cubic Ti<sub>6</sub>PdPt (Pm-3) was studied in SCAN (remark: doubtful: it includes the strain energy of another functional's geometry), where its mixing enthalpy with respect to Pm-3n Ti<sub>3</sub>Pt and Pm-3n Ti<sub>3</sub>Pd equals 1.959 meV per atom.